Simulation summary

| formula | space group | system | theory | remark | shortest K–Te bond length, q = 0 [Å] | magnitude of the K displacement from its lattice site for defect charge 0 [Å] |
|---|---|---|---|---|---|---|
| ordered Mg$_{0.75}$Cd$_{0.25}$Te | P$\bar{4}$3m | K$_{\mathrm{Mg}}$ center, atomically ordered alloy | HSE06 hybrid DFT | this charge state isn't settled | 3.22 | 0.51 |